First-principles data

* HgPb₂Cl₄ (C2/m, No. 12): vdW-DF2 volume 38.4 Å³ per atom
* Ga₆AlSb₇ (I4̄m2, No. 119): DFT-PBEsol calculated band gap 0.16 eV
* Ba2GaSbO6 (Fm-3m): AK13 calculated band gap 1.15 eV
* BSi2Bi (I-42d): DFT-PBEsol formation energy 0.27 eV per atom
* MgZn₃TeS₂Se (Amm2, No. 38): DFT-r2SCAN formation energy -0.92 eV per atom
* CsTiO₆I (P312, No. 149): QSGW calculated band gap 5.65 eV
* NaICl₂ (P6₃/mmc, No. 194): DFT-r2SCAN static dielectric constant 7.2
* GaAl₃P₃Sb (Cm, No. 8): r2SCAN-L hole mass (harmonic mean over directions) 0.350 m_e